Calculated properties

HSE06 hybrid DFT run on orthorhombic strontium gold phosphide (SrAu2P4) (Fddd, no. 70), (001)-oriented surface, outermost layer half a layer of Sr, subsurface AuP2, from the bulk band edges finished: ionisation energy = 2.86 eV